Simulation summary

With r2SCANh, we obtain for Ca2PF (No. 59) (+1% biaxial strain in the (001) plane) a theoretical Eg (direct) of 2.067 eV, a ΔE vs. the undeformed cell of 1.477 meV per atom and an average in-plane stress (tensile positive) of 1.103 GPa.

Calculations on Cs2RbP (No. 225) with TASK yield a conduction-band effective mass of 0.51 m₀.